gaseous TaS, name: tantalum monosulfide
functional: B2GP-PLYP-D3(BJ)//ωB97X-D3(BJ)
remark: a ground state's spin is unsure
change in electronic energy from doublet to quartet: 0.34 eV

gaseous CoI(CO)3⁺, doublet, cation of: tricarbonyliodocobalt
functional: B2GP-PLYP-D3(BJ)//ωB97X-D3(BJ)
remark: a ground state's spin is unsure
change in electronic energy from doublet to quartet: 0.41 eV

gaseous Fe(CO)4(OH2)⁺, doublet, cation of: aquatetracarbonyliron
functional: B2GP-PLYP-D3(BJ)//ωB97X-D3(BJ)
change in electronic energy from doublet to quartet: 1.01 eV

gaseous IrF5⁻, doublet, anion of: iridium pentafluoride
functional: PBE0-D3(BJ)//ωB97X-D3(BJ)
change in electronic energy from doublet to quartet: 0.21 eV

gaseous TiCl(OEt)⁻, doublet, anion of: chloro(ethoxo)titanium
functional: B2GP-PLYP-D3(BJ)//ωB97X-D3(BJ)
remark: spin-contaminated
change in electronic energy from doublet to quartet: 0.41 eV

gaseous Fe(CO)3(PH3)⁺, doublet, cation of: tricarbonyl(phosphine)iron
functional: r2SCAN-D4//ωB97X-D3(BJ)
remark: a ground state's spin is unsure
change in electronic energy from doublet to quartet: 0.46 eV

gaseous TaOI⁻, doublet, anion of: iodooxotantalum
functional: r2SCAN-D4//ωB97X-D3(BJ)
change in electronic energy from doublet to quartet: 0.15 eV

gaseous Hf(MeCp)(NMe2)⁻, doublet, anion of: (dimethylamido)(methylcyclopentadienyl)hafnium
functional: PBE0-D3(BJ)//ωB97X-D3(BJ)
change in electronic energy from doublet to quartet: 0.30 eV